Calculated properties

Q: What does rev-vdW-DF2 give for Ta(N(CH3)2)4(NH3) adsorbed on N-terminated ε-TaN(10-11) (remark: some starts fell apart, so it may be short-lived)?
A: The longest intra-adsorbate C-N bond length is 1.49 Å and the d(C–H) in the adsorbate is 1.16 Å.

Task: estimate the rev-vdW-DF2 result for Al[MeC(NiPr)2](CH₃) adsorbed on AlNi-terminated NiAl(110) (iPr-amd: N,N'-diisopropylacetamidinate).
Answer: longest intra-adsorbate C-N bond length 1.50 Å